Calculated properties

Si(111), with one H on each top Si atom, etch step (*Si)GeH2Cl + HF(g) → *SiH + GeH2ClF(g) (HF breaking the last Ge-Si back bond), 1.15 nm² cell by r2SCAN+rVV10 (remark: its k-points omit Γ, so the gap may be too wide) → calculated gap of the thin slab with its surface states (before the step) 1.43 eV, calculated gap of the thin slab with its surface states (at the transition state) 1.43 eV, calculated gap of the thin slab with its surface states (after the step, with any gaseous product gone) 1.43 eV
amorphous mixed oxide of indium, gallium and zinc in the atomic proportions 1:1:2, O atom (bonded to 1 In and 3 Zn; 3.91 Å from the defect) at an O vacancy holding two H (charge +2; as one H on metal and a hydroxyl; the missing O was bonded to 2 In and 2 Zn; nearest metals In at 2.0 Å, Zn at 2.5 Å, In at 2.8 Å, Zn at 3.1 Å and Zn at 3.5 Å) by LAK on r2SCAN geometries (remark: such values missed their lab check; a learned potential made the glass) → quadrupole coupling C_Q of ¹⁷O -2.44 MHz
InGaZnO₄ (amorphous, quench rate = 270 K/ps), Zn atom (bonded to 4 O at 1.93 to 2.00 Å), defect-free, quenched sample 4 by r2SCAN with semicore states (remark: such values missed their lab check; a learned potential made the glass) → quadrupole coupling C_Q of ⁶⁷Zn 34.1 MHz
hydrogen transfer from adsorbed SiH₃N(C(CH₃)(NCH₃))(CH₃) to the Ru(101̄1) surface leaving adsorbed SiH₂N(C(CH₃)(NCH₃))(CH₃) by r2SCAN+rVV10//rev-vdW-DF2 (remark: the same calculation in rev-vdW-DF2 missed its lab check; it probably has a faster way to split; no saddle, as the path falls straight to the products; a reactant or product has no intact minimum) → energy of the proposed path's top relative to the gas-phase reactant -4.56 eV
SnO₂ (tetragonal, P42/mnm) with 6.25% Mo occupancy of the Sn site (1.7×10²¹ cm⁻³), periodic array of neutral dopants, at the undoped r2SCAN lattice, no spin-orbit coupling by HSE06 on r2SCAN geometries (remark: this method missed its lab check; other states lie between the host-like edges) → calculated change in the band gap on doping (between the host-like band edges) 0.214 eV
W (110), bare, reaction HfCp(NMe2)3 → C11H22HfN3* + H* (by C-H scission; HfCp(NMe2)3 = (cyclopentadienyl)tris(dimethylamido)hafnium) at a full inhibitor layer of pyrrole (bound by pyrrole → C4H4N* + ½ H2; 4.7 per nm²), less one molecule per cell,, 1.48 nm² cell, gas at 10 Pa by transition-state theory on optB88-vdW//r2SCAN+rVV10 (remark: not checked against measurements; a product has no bond to the surface, and might desorb; assumes that the H is carried off; with estimated vibrations) → log10 of the net rate per site in s⁻¹, ignoring competing reactions (150 °C) -1.9, log10 of the net rate per site in s⁻¹, ignoring competing reactions (250 °C) -2.8, log10 of the net rate per site in s⁻¹, ignoring competing reactions (350 °C) -3.5
GaN(0001), with three F for every four top Ga atoms, etch step *GaF + HF(g) → *GaF-F + H (on 1 N) (HF splitting its H-F bond), at a site where one N atom starts bonded to Ga at 1.95, Ga at 1.95, Ga at 1.95, Ga at 1.97 Å, 1.05 nm² cell by r2SCAN+rVV10 (remark: not checked against measurements; a higher saddle may lie on the way; a lower path may exist; the polar slab has an unscreened field; the saddle covers only a later part of the step; the saddle covers only part of the step) → reverse barrier 0.72 eV
amorphous In-Ga-Zn oxide (In:Ga:Zn = 3:1:2), Ga atom (neighbours O at 1.80, 1.85 and 1.87 Å; nearest metal Zn at 2.78 Å; 1.67 Å from the defect) with the most spin in its sphere at an O vacancy (charge +1; the missing O was bonded to 2 In and 1 Ga; nearest metals Ga at 1.7 Å, In at 2.2 Å, In at 2.4 Å, Ga at 3.2 Å and Zn at 3.4 Å) by r²SCAN (remark: not checked against measurements; a learned potential made the glass; it may ionize in a larger cell; this method's Ga and In couplings were 30 to 70% too small in two measured radicals; the isotropic part lacks core polarization; this form is never the stable one in HSE06) → isotropic ⁶⁹Ga hyperfine coupling 1204 MHz, principal ⁶⁹Ga hyperfine value (smallest in size) 1145 MHz, principal ⁶⁹Ga hyperfine value (middle in size) 1149 MHz, principal ⁶⁹Ga hyperfine value (largest in size) 1317 MHz
fcc Ir symmetric tilt Σ5 (210)/[001] GB with C solute, most stable site, one solute atom per 0.83 nm² by r²SCAN → shortest C-Ir distance from the solute 2.04 Å, Bader charge of the C solute -0.63 e, Voronoi volume of the C solute 10.0 Å³
the gas-phase dissociative ionization e⁻ + RhH(chd) → RhH + chd⁺ + 2 e⁻, chd: 1,3-cyclohexadiene by B2GP-PLYP-D3(BJ)//ωB97X-D3(BJ) (remark: not checked against measurements) → thermochemical threshold energy at 0 K 10.48 eV
AlN, C_N–B_Al, in its lowest form at each charge by HSE06 (remark: not checked against measurements) → transition level above the valence band top at a hydrostatic volume change of -1.5% (+2/0) 1.058 eV, transition level above the valence band top at a hydrostatic volume change of +1.5% (+2/0) 1.175 eV, transition level above the valence band top at +2% biaxial strain in the (001) plane (+2/0) 0.950 eV, transition level above the valence band top at -1% strain under uniaxial stress along [100] in the most favourable orientation (+2/0) 1.180 eV, transition level above the valence band top at +1% strain under uniaxial stress along [100] in the most favourable orientation (+2/0) 1.095 eV
VF₃ (#167) by optB88-vdW//rev-vdW-DF2 (remark: open d shells are described poorly without a U; only collinear orders in a small cell were searched) → net magnetic moment per formula unit 2 μB, largest atomic moment 1.84 μB
atomic F adsorbed on α-cristobalite SiO2(101) with 4.9 Si-CH3 per nm², coverage 0.61 per nm², reacted: on 1 Si, CH3 came loose from the slab, and in the surface 1 Si-C bond opened by r2SCAN+rVV10 (remark: not checked against measurements; other products may be lower) → reactive adsorption energy from the gas (negative if exothermic) -3.20 eV
SiH4 adsorbed on GaAs(110), with one OH on each top Ga and one H on each top As, coverage 0.74 per nm², intact by RPBE-D3//r2SCAN+rVV10 (remark: not checked against measurements; the surface is metastable, as it has a lower form) → adsorption energy (negative if bound) -0.22 eV
Hf₀.₅Zr₀.₅O₂ with the monoclinic P21/c structure, Ba acceptors on 3.12% of the cation sublattice, O-site vacancies (1.56%) providing charge compensation, clamped to the polar phase's (001) plane at -1% biaxial strain, in its own lowest orientation, one quasi-random Zr16Hf15BaO63 cell by r2SCAN+rVV10 (remark: not checked against measurements) → shortest edge of the pseudocubic cell 4.992 Å, middle edge of the pseudocubic cell 5.219 Å, longest edge of the pseudocubic cell 5.311 Å
(Ca, Nb)-codoped w-GaN with Ca on 16.7% and Nb on 8.33% of cation sites, stress-free, one quasi-random Ga36Ca8Nb4N48 cell by PBEsol (remark: the same calculation in r2SCAN+rVV10 missed its lab check) → optical permittivity perpendicular to c 6.48, optical permittivity along c 6.61
a-Si₃N₄ with 4.3 NH₂/nm² and 4.3 NH/nm², C atom (bonded to 3 H and Al; one of 3 alike) of intact adsorbed AlMe3, coverage 0.86 per nm² by r2SCAN+rVV10 (remark: one small patch, and a learned potential made the glass; the surface is metastable, as it has a lower form) → shortest bond length C-H 1.09 Å, longest bond length C-H 1.10 Å, bond length C-Al 1.98 Å, height above the adsorbate-free surface's top heavy atom 0.0 Å
clean α-Al₂O₃(0001) surface, surface Al atom (bonded to 3 O, and to O of the adsorbate; 0.4 Å above the adsorbate-free surface's top heavy atom) beside adsorbed atomic O, coverage 0.73 per nm² by PBEsol ΔSCF on r2SCAN+rVV10 geometries → core-level Al 2p3/2 binding-energy shift (relative to the substrate's own line) 0.31 eV
Si–H bond-breaking step for Si(OSiH₃)(SiH₃)₂-H + HF in aqueous solution (Si native oxide cluster model), 3 further explicit waters, etchant at 1 mol/L, associative path by LC-ωPBE-D3(BJ)/SMD//B3LYP-D4 (remark: this method missed its lab check; the change with temperature is unreliable) → log10 of the Eyring rate per bond in s⁻¹ (80 °C, 1 mol/L of etchant) 0.3
amorphous-phase HfF₄, ligand transfer F* + SiCl4 → Cl* + SiFCl3, which hands Cl to a top Hf atom (originally bonded to 6 F), 1.39 nm² cell by RPBE//r2SCAN+rVV10 (remark: not checked against measurements; one site of one small amorphous model) → adsorption energy before reaction (negative if bound) 0.32 eV, reaction energy (from the separated reactants to the separated products) -0.13 eV, reaction energy (from the separated reactants to the adsorbed products, before desorption) 0.49 eV, desorption energy of the gaseous product -0.62 eV
Cu (#225), pair of substitutional Si and P atoms on the Cu sublattice, 108-site supercell by r²SCAN (remark: this method missed its lab check on indium's pairs in Cu and Ag; may not be converged with the k-mesh) → binding energy (of the most stable configuration found, positive if they attract) -0.014 eV
single Pb adatom on a free-standing pristine 1T-PtSe₂ monolayer by RPBE on r2SCAN+rVV10 geometries (remark: the same calculation in r2SCAN+rVV10 missed its lab check; may not be converged) → binding energy (at its deepest site, against the free atom, positive if bound) 1.10 eV, energy relative to the free atom (at the transition state for passing through) 1.15 eV
the reaction SiH2Cl2* → SiHCl2* + H* on Si-terminated NbSi2(10-12) by harmonic transition-state theory on RPBE//rev-vdW-DF2 → log10 of the forward rate constant in s⁻¹ (200 °C) 13.0, log10 of the forward rate constant in s⁻¹ (300 °C) 13.1, log10 of the forward rate constant in s⁻¹ (400 °C) 13.1, log10 of the backward rate constant in s⁻¹ (300 °C, per site at unit coverages) 9.3, log10 of the reaction probability per collision from the gas (300 °C) -3.7
single Cr atom on freestanding 1T-PtSe₂ monolayer with one Se vacancy in the top Se layer, at the transition state for passing through by r2SCAN+rVV10 → deformation energy of the sheet 1.03 eV